According to r²SCAN, hexagonal YNi<sub>3</sub>Ga<sub>2</sub> (space group P6/mmm, hexagonal) has a colour CIELAB (L*) of 71, a colour CIELAB (a*) of 12, a colour CIELAB (b*) of 1 and a colour CIELAB (C*) of 12. According to HSE, monoclinic AgScSnTe<sub>3</sub> (space group P2<sub>1</sub>/m, monoclinic) has a computed band gap of 0.98 eV.